Computed values

GW (G₀W₀@HSE06) predicts that Li₂SiS₃ (Cmc2₁) (at 6 GPa) has a calculated lowest direct band-gap energy E_dir of 5.356 eV.